| compound | symmetry | system | theory | result |
|---|---|---|---|---|
| trigonal W2V2Se3Te5 | P3m1 | FM state | PBE | total magnetic moment per atom 0.14 Bohr magnetons per atom |
| orthorhombic AuTe2I | Pmma | [010] axis strained uniaxially by -0.8% | SCAN | calculated band gap 0.00 eV |
| NbTaSi2 | Pmm2 | - | PBEsol | density 8.763 g/cm3; average nearest-neighbor distance ⟨dNN⟩ 2.646 Å; lattice parameter along the a axis 3.234 Å; lattice parameter b 3.983 Å; cell parameter along the c axis 4.855 Å; mean bond length between the Nb site and its 12 nearest neighbours 2.838 Å |
| trigonal ordered Ga0.5Al0.5N | P3m1 | [1-100] axis strained uniaxially by +0.5% | PBEsol | mean transverse normal strain -0.123 % |